## the reaction star-C4* → CCC* + C* on Si-terminated NbSi2(10-12), star-C4: three bare carbon atoms around a fourth
rev-vdW-DF2 results
remark: this method missed its lab check; the surface itself rearranges
activation barrier from the adsorbed reactant: 0.91 eV

## La substituting for Hf in a TiN(001)/monoclinic HfO₂(010)/TiN(001) stack, in monoclinic HfO₂, 8.3 Å from the outermost electrode layer at interface 1, site with 7 O nearest neighbours, areal density 9.4×10¹³ cm⁻²
HSE06 hybrid DFT results
remark: one site in one model; a hybrid's energy for a metal is a doubtful reference; not checked against measurements
formation energy at the electrode's Fermi level (against double hcp La and hcp Hf): 0.43 eV